DFT results

formula, system, functional, remark, result
monoclinic HfO2, "carbon-fluorine pair (C(O)–F(O)), charge +2, spin 1/2, on the O site with 3 Hf at a mean 2.08 Å and the O site with 3 Hf at a mean 2.08 Å, about C1 symmetry, nucleus: C with 1 O at 1.45 Å and 2 Hf at 2.18 to 2.20 Å, part of the defect and with the most spin", r²SCAN on HSE06 geometries, in a test radical the isotropic part was over 25% off the all-electron value, isotropic ¹³C hyperfine coupling a 166 MHz; axial ¹³C hyperfine coupling b (A∥ = a + 2b) 66.1 MHz
low-density non-crystalline InGaZnO4 (mass density 5.53 g/cm³), "O atom (bonded to 1 In and 2 Ga; 2.82 Å from the defect) at interstitial H (charge +1; as a hydroxyl; nearest metals Ga at 2.3 Å, Zn at 2.6 Å, Zn at 2.7 Å, Ga at 2.9 Å and In at 3.1 Å)", r2SCAN meta-GGA, such values missed their lab check; a learned potential made the glass, quadrupole coupling C_Q of ¹⁷O 3.62 MHz; field-gradient asymmetry η 0.32
perovskite-phase SrHfO3 with 1 gallium substituted for hafnium and 1 hydrogen interstitial for every 8 formula units, "most favorable arrangement found, cell and ions relaxed, space group P1, referred to pseudo-cubic axes a ≤ b ≤ c", DFT-LDA, not checked against measurements; includes local shifts around the defects, mean polar displacement of Hf along a 0.001 Å; mean polar displacement of Hf along b 0.003 Å; mean polar displacement of Hf along c 0.015 Å; ionic polarization from formal charges 1.8 μC/cm²
Si27C18O45H54 supercell representing low-k OSG (SiCOH) with 2 terminal methyls per 3 Si, "reaction Si-O + NH3 → Si-NH2 + H-O of one molecule with one Si-O bond, post-reaction structure for a 1.61 Å scissile bond chosen as representative, where the attacked silicon had 4 O ligands and the leaving oxygen bound 2 Si at 145° to the bond", r²SCAN+rVV10, the glass is a bond-switching model, distance from the attacked Si to the leaving O 3.51 Å; distance from the attacked Si to the molecule's N 1.71 Å; distance from the molecule's N to the transferred H 1.79 Å; distance from the leaving O to the transferred H 0.99 Å
a-Al2O3 (7.2 OH/nm²), "CF3COOH adsorbed, surface cell area 1.11 nm²", ωB97M-V//r²SCAN+rVV10, not checked against measurements; one patch of a glass that a learned potential made; the slab has a lower form, molecular adsorption energy (negative if bound) -1.28 eV
amorphous indium zinc oxide with an atomic In:Zn ratio of 1:1, "Zn atom (bonded to 4 O at 1.92 to 2.03 Å) (the higher in coupling of 2 such), defect-free quenched configuration #3", r²SCAN with semicore states, such values missed their lab check; a learned potential made the glass, quadrupole coupling C_Q of ⁶⁷Zn 20.5 MHz
polar dissociation of an isolated Mo(CO)5(OH2) molecule to Mo(CO)5⁻ and H2O⁺ by electron impact, -, ωB97M-V//ωB97X-D3(BJ), not checked against measurements, thermochemical threshold energy at 0 K 11.45 eV
the gas-phase reaction GeCl3(OtBu) → GeCl2(OtBu) + Cl, -, CCSD(T)//PBE0-D3(BJ), -, bond dissociation enthalpy at 298 K 379.7 kJ/mol
Cr(CH3COCHCOCH3)3 in solid form, "crystal of discrete molecules packed in P21/c, 4 f.u. in the primitive cell", rev-vdW-DF2, -, density 1.452 g/cm³; lattice constant along the unique axis 7.392 Å
bare (0001) face of ruthenium, "reaction [C3H7O]* + Hf(NMe2)4 → NMe2* + [C3H7O]Hf(NMe2)3 (Hf(NMe2)4 = tetrakis(dimethylamido)hafnium) at a full inhibitor layer of isopropanol (bound by iPrOH → C3H7O* + ½ H2; 3.8 per nm²), surface cell area 1.57 nm², p = 10 Pa", transition-state theory on optB88-vdW//r²SCAN+rVV10, "not checked against measurements; from a constrained structure, not a true saddle; the top may be a constrained point on the way into the layer; with estimated vibrations", log10 of the rate constant of the reaction from the adsorbed state in s⁻¹ (250 °C) -3.2
otherwise H-passivated Ge(001)-(2×1) surface, "band of the symmetric Si-H stretch of SiH3 bonded to Ge (2 modes per cell) at the reacting site after the step Si2H6(g) → SiH3* + SiH3* (at the two atoms of one dimer (bare Ge and bare Ge)), 2.6 nm² surface cell", rev-vdW-DF2, the product may have lower forms, mean length of the stretching bonds 1.496 Å
amorphous SiO2 with a surface OH density of 4.1 nm⁻², "band of the Si-O stretch of OH bonded to Si (mixed with the Si-O stretch of O bonded to Hf and Si; motion of the slab's own bonds; 2 modes per cell) at the reacting site after the step O-H* + O-Hf(C5H5)(NMe2)2* → (O)2Hf(C5H5)(NMe2)* + HNMe2 (earlier: HfCp(NMe2)3 binds at O-H and loses NMe2 as HNMe2), 1.5 nm² surface cell", DFT (PBEsol), "not checked against measurements; one small patch, and a learned potential made the glass; the product may have lower forms; rough, from few k-points", "infrared intensity (per cell, summed over both in-plane directions) 780 km/mol"